| formula | case | functional | remark | G_rel of the 3rd TS (H transfer, T = 25 °C, zero at separated reactants) [kJ mol⁻¹] |
|---|---|---|---|---|
| the aqueous cleavage of the Si-Si bond of SiH3-SiH3 (a cluster model of silicon) by water (helped by ethylenediamine) | 3 further explicit waters, etchant at 1 mol/L, associative path | ωB97M-V/C-PCM//B3LYP-D4 | this method missed its lab check; in ωB97M-V/SMD it lies below a neighboring minimum, so is no barrier from that side | 51.1 |